DFT results

Formula	Symmetry	Theory	Result
BaF2	P63/mmc	r²SCAN	mean net atomic charge of Ba from Bader analysis 1.71 e; mean net atomic charge of F from Bader analysis -0.85 e
La3Ir3Ga2	Cmcm	r²SCAN	mean net atomic charge of La from Bader analysis 1.39 e; mean net atomic charge of Ir from Bader analysis -1.56 e; mean net atomic charge of Ga from Bader analysis 0.25 e
Mg2Pd2Zn3	C2/m	r²SCAN	mean net atomic charge of Mg from Bader analysis 1.55 e; mean net atomic charge of Pd from Bader analysis -1.44 e; mean net atomic charge of Zn from Bader analysis -0.07 e
BiSF	P6_3mc	r²SCAN	mean net atomic charge of Bi from Bader analysis 1.69 e; mean net atomic charge of S from Bader analysis -0.88 e; mean net atomic charge of F from Bader analysis -0.80 e
BaCrS3	Cm	r²SCAN	mean net atomic charge of Ba from Bader analysis 1.55 e; mean net atomic charge of Cr from Bader analysis 1.40 e; mean net atomic charge of S from Bader analysis -0.98 e
DyMnB4	Pbam	r²SCAN	mean net atomic charge of Dy from Bader analysis 1.66 e; mean net atomic charge of Mn from Bader analysis 0.71 e; mean net atomic charge of B from Bader analysis -0.59 e
ScCo2B6	Immm	r²SCAN	mean net atomic charge of Sc from Bader analysis 1.70 e; mean net atomic charge of Co from Bader analysis 0.24 e; mean net atomic charge of B from Bader analysis -0.36 e
CaPtIn3	I4mm	r²SCAN	mean net atomic charge of Ca from Bader analysis 1.45 e; mean net atomic charge of Pt from Bader analysis -1.50 e; mean net atomic charge of In from Bader analysis 0.02 e
tin selenohypodiphosphate (Sn2P2Se6)	P2_1/c	r²SCAN+rVV10	mean net atomic charge of Sn from Bader analysis 1.00 e; mean net atomic charge of P from Bader analysis 0.41 e; mean net atomic charge of Se from Bader analysis -0.47 e
NaMnBi	P4/nmm	r²SCAN+rVV10	mean net atomic charge of Na from Bader analysis 0.82 e; mean net atomic charge of Mn from Bader analysis 0.56 e; mean net atomic charge of Bi from Bader analysis -1.38 e
zinc cyanamide (ZnCN2)	I-42d	r²SCAN	mean net atomic charge of Zn from Bader analysis 1.28 e; mean net atomic charge of C from Bader analysis 1.80 e; mean net atomic charge of N from Bader analysis -1.54 e
Pt2Au7	P-62m	r²SCAN	mean net atomic charge of Pt from Bader analysis -0.11 e; mean net atomic charge of Au from Bader analysis 0.03 e
CoPt3	Pmmm	r²SCAN	mean net atomic charge of Co from Bader analysis 0.68 e; mean net atomic charge of Pt from Bader analysis -0.23 e
MnFe3P4	Pm	r²SCAN	mean net atomic charge of Mn from Bader analysis 0.70 e; mean net atomic charge of Fe from Bader analysis 0.41 e; mean net atomic charge of P from Bader analysis -0.48 e
Cu2PuS3	P21/m	r²SCAN+rVV10	mean net atomic charge of Cu from Bader analysis 0.54 e; mean net atomic charge of Pu from Bader analysis 1.82 e; mean net atomic charge of S from Bader analysis -0.97 e
Pd7Pt4Cu	P-3m1	r²SCAN	mean net atomic charge of Pd from Bader analysis 0.03 e; mean net atomic charge of Pt from Bader analysis -0.11 e; mean net atomic charge of Cu from Bader analysis 0.24 e
La4SiTeS2	P2/m	r²SCAN+rVV10	mean net atomic charge of La from Bader analysis 1.57 e; mean net atomic charge of Si from Bader analysis -1.90 e; mean net atomic charge of Te from Bader analysis -1.36 e; mean net atomic charge of S from Bader analysis -1.51 e
CrIr3	Pmmn	r²SCAN	mean net atomic charge of Cr from Bader analysis 1.10 e; mean net atomic charge of Ir from Bader analysis -0.37 e
LaMn2O5	Pbam	r²SCAN+U	mean net atomic charge of La from Bader analysis 2.21 e; mean net atomic charge of Mn from Bader analysis 1.90 e; mean net atomic charge of O from Bader analysis -1.20 e
C19H15BrN2O	P-1	r²SCAN+rVV10	mean net atomic charge of C from Bader analysis 0.09 e; mean net atomic charge of H from Bader analysis 0.15 e; mean net atomic charge of O from Bader analysis -1.23 e; mean net atomic charge of N from Bader analysis -1.31 e; mean net atomic charge of Br from Bader analysis -0.10 e
CaYCu2	Fm-3m	r²SCAN	mean net atomic charge of Ca from Bader analysis 1.27 e; mean net atomic charge of Y from Bader analysis 1.49 e; mean net atomic charge of Cu from Bader analysis -1.38 e
Co3Zn5	Cmmm	r²SCAN	mean net atomic charge of Co from Bader analysis -0.08 e; mean net atomic charge of Zn from Bader analysis 0.05 e
manganese diboride (MnB2)	Immm	r²SCAN	mean net atomic charge of Mn from Bader analysis 0.60 e; mean net atomic charge of B from Bader analysis -0.30 e
ScWMn	Imma	r²SCAN	mean net atomic charge of Sc from Bader analysis 1.49 e; mean net atomic charge of W from Bader analysis -1.06 e; mean net atomic charge of Mn from Bader analysis -0.43 e
mercuric sulfide (HgS)	Pm-3n	r²SCAN+rVV10	mean net atomic charge of Hg from Bader analysis 0.60 e; mean net atomic charge of S from Bader analysis -0.60 e
BaLa2In2Se7	Pbam	r²SCAN+rVV10	mean net atomic charge of Ba from Bader analysis 1.50 e; mean net atomic charge of La from Bader analysis 1.87 e; mean net atomic charge of In from Bader analysis 1.13 e; mean net atomic charge of Se from Bader analysis -1.07 e
Ti5WGa4	P4/mmm	r²SCAN	mean net atomic charge of Ti from Bader analysis 1.07 e; mean net atomic charge of W from Bader analysis -1.27 e; mean net atomic charge of Ga from Bader analysis -1.02 e
K2NaAgSe2	Ibam	r²SCAN+rVV10	mean net atomic charge of K from Bader analysis 0.78 e; mean net atomic charge of Na from Bader analysis 0.81 e; mean net atomic charge of Ag from Bader analysis 0.18 e; mean net atomic charge of Se from Bader analysis -1.27 e
Nb14RhZn	Cmmm	r²SCAN	mean net atomic charge of Nb from Bader analysis 0.15 e; mean net atomic charge of Rh from Bader analysis -1.51 e; mean net atomic charge of Zn from Bader analysis -0.64 e
Pt3Bi4Te2	P31m	r²SCAN+rVV10	mean net atomic charge of Pt from Bader analysis -0.77 e; mean net atomic charge of Bi from Bader analysis 0.53 e; mean net atomic charge of Te from Bader analysis 0.09 e
LaPd4In8	I4/mmm	r²SCAN	mean net atomic charge of La from Bader analysis 1.41 e; mean net atomic charge of Pd from Bader analysis -0.69 e; mean net atomic charge of In from Bader analysis 0.17 e
Y2Pd9Sb	P4/mmm	r²SCAN	mean net atomic charge of Y from Bader analysis 1.74 e; mean net atomic charge of Pd from Bader analysis -0.46 e; mean net atomic charge of Sb from Bader analysis 0.67 e